Computed values

When the (110) surface of AlSb in F-43m (17.5 Å film) is calculated with DFT (PBEsol), the mean distance to the nearest neighbour is 2.656 Å, the distance between the film's outermost nuclei is 15.76 Å and the shortest distance between two atoms is 2.636 Å.